Simulation summary

crystal & space group & theory & result \\
\hline
Li2Sr2PBi & P-6m2, No. 187 & PET-OMat-S (machine-learned potential) & elastic stiffness constant C44 28.33 GPa; ν_H 0.196; longitudinal wave velocity of the polycrystalline aggregate 3.937 km/s; transverse sound velocity v_t of the polycrystalline aggregate 2.421 km/s; Debye temperature from elastic constants 268.1 K \\
Sr4S3Se & Pm-3m & LDA & elastic stiffness constant C44 25.31 GPa; ν_H 0.240; longitudinal wave velocity of the polycrystalline aggregate 5.018 km/s; transverse sound velocity v_t of the polycrystalline aggregate 2.933 km/s; Debye temperature from elastic constants 324.4 K \\
CsScO2 & R-3m, No. 166 & PET-MAD-S 1.6 (machine-learned potential) & elastic stiffness constant C44 35.62 GPa; ν_H 0.249; longitudinal wave velocity of the polycrystalline aggregate 5.727 km/s; transverse sound velocity v_t of the polycrystalline aggregate 3.311 km/s; Debye temperature from elastic constants 432.7 K \\
HgBe3S3Te & R3m, No. 160 & SevenNet-l3i5 (machine-learned potential) & elastic stiffness constant C44 0.78 GPa; ν_H 0.311 \\
GaB2N2P & I-4m2, No. 119 & PET-OMat-S (machine-learned potential) & elastic stiffness constant C44 173.2 GPa; ν_H 0.188; Vickers hardness (empirical model) 22.88 GPa; longitudinal wave velocity of the polycrystalline aggregate 9.607 km/s; transverse sound velocity v_t of the polycrystalline aggregate 5.957 km/s; Debye temperature from elastic constants 915.5 K \\
strontium zinc oxide & P3121, No. 152 & rigid-ion Morse (force field) & elastic stiffness constant C44 26.30 GPa; max. Γ phonon freq. (computed cell) 718.2 cm⁻¹; ν_H 0.364; longitudinal wave velocity of the polycrystalline aggregate 4.933 km/s; transverse sound velocity v_t of the polycrystalline aggregate 2.278 km/s; Debye temperature from elastic constants 306.6 K \\
Ag2ScGe & P4/mmm, No. 123 & PET-OMat-S (machine-learned potential) & elastic stiffness constant C44 25.14 GPa; ν_H 0.373; longitudinal wave velocity of the polycrystalline aggregate 3.837 km/s; transverse sound velocity v_t of the polycrystalline aggregate 1.729 km/s; Debye temperature from elastic constants 218.6 K \\
Ag2CdSnTe4 & I-42m & LDA & elastic stiffness constant C44 18.05 GPa; ν_H 0.400; longitudinal wave velocity of the polycrystalline aggregate 3.340 km/s; transverse sound velocity v_t of the polycrystalline aggregate 1.362 km/s; Debye temperature from elastic constants 145.0 K \\
GaAl2As2Sb & I-4m2 & PET-OMat-S (machine-learned potential) & elastic stiffness constant C44 42.60 GPa; ν_H 0.254; Vickers hardness (empirical model) 5.076 GPa; longitudinal wave velocity of the polycrystalline aggregate 4.898 km/s; transverse sound velocity v_t of the polycrystalline aggregate 2.815 km/s; Debye temperature from elastic constants 315.0 K \\
AlB4N5 & I-4m2 & PET-MAD-S 1.6 (machine-learned potential) & elastic stiffness constant C44 299.4 GPa; ν_H 0.165; Vickers hardness (empirical model) 41.31 GPa; longitudinal wave velocity of the polycrystalline aggregate 13.98 km/s; transverse sound velocity v_t of the polycrystalline aggregate 8.858 km/s; Debye temperature from elastic constants 1540 K \\
CaMgSi & P63mc & PET-OMAD-S (machine-learned potential) & elastic stiffness constant C44 46.49 GPa; ν_H 0.176; longitudinal wave velocity of the polycrystalline aggregate 6.530 km/s; transverse sound velocity v_t of the polycrystalline aggregate 4.095 km/s; Debye temperature from elastic constants 477.7 K \\
NbAl2Mn3 & P4/mmm & PET-OMat-S (machine-learned potential) & elastic stiffness constant C44 82.37 GPa; ν_H 0.295; longitudinal wave velocity of the polycrystalline aggregate 6.155 km/s; transverse sound velocity v_t of the polycrystalline aggregate 3.317 km/s; Debye temperature from elastic constants 463.5 K \\
SnGeC6 & P3m1, No. 156 & PET-MAD-S 1.6 (machine-learned potential) & elastic stiffness constant C44 123.6 GPa; ν_H 0.270; longitudinal wave velocity of the polycrystalline aggregate 7.837 km/s; transverse sound velocity v_t of the polycrystalline aggregate 4.401 km/s; Debye temperature from elastic constants 682.8 K \\
TiNb2CN2 & I4/mmm, No. 139 & PET-MAD-S 1.6 (machine-learned potential) & elastic stiffness constant C44 100.1 GPa; ν_H 0.279; longitudinal wave velocity of the polycrystalline aggregate 7.633 km/s; transverse sound velocity v_t of the polycrystalline aggregate 4.227 km/s; Debye temperature from elastic constants 636.6 K \\
Li2CuAsS4 & I-42m & MACE-MPA-0 (machine-learned potential) & elastic stiffness constant C44 20.46 GPa; ν_H 0.303; longitudinal wave velocity of the polycrystalline aggregate 4.619 km/s; transverse sound velocity v_t of the polycrystalline aggregate 2.457 km/s; Debye temperature from elastic constants 301.4 K \\
Ba2SrHf2O7 & I4/mmm & PET-MAD-S 1.6 (machine-learned potential) & elastic stiffness constant C44 59.72 GPa; ν_H 0.254; longitudinal wave velocity of the polycrystalline aggregate 5.609 km/s; transverse sound velocity v_t of the polycrystalline aggregate 3.221 km/s; Debye temperature from elastic constants 427.2 K \\